formula; symmetry; theory; elastic constant C33 [GPa]; elastic constant C44 [GPa]; Poisson's ratio (Hill average)
Ni3CaSr; #156; DFT-PBEsol; 52.19; 7.04; 0.284